DFT results

At the rSCAN level, the (0001) surface of hcp Cu (P63/mmc) (6.4 Å film) shows a work function of 4.92 eV. Measurements on Cu (fcc, Fm-3m) find a work function of 4.65 eV (polycrystal, photoelectric).
According to DFT-PBEsol, the (100) surface of TiIrSi2 (Pmn21) (7.8 Å film) has a work function of 4.76 eV.
At the DFT (LDA) level, a (100) slab of AlSb (Cmcm, No. 63) (8.2 Å film) shows a work function of 4.81 eV. Experiment gives AlSb (zincblende, F-43m) a work function of 4.86 eV.
At the DFT (LDA) level, a (11-20) slab of AlCu (P-6m2, No. 187) (9.8 Å film) shows a work function of 3.97 eV.